DFT results

We ran r²SCAN on cleavage along a (111) plane decorated with H interstitials in aluminum (Fm-3m) (H in the uncleaved crystal, H areal density 3.63 nm⁻², i.e. 1 per 4 primitive 2D cells, uncharged cell, interlayer spacing 2.30 Å at the cut) (remark: estimated from the stress that remains) and found that its sheet-normal dilatation is 0.11 Å.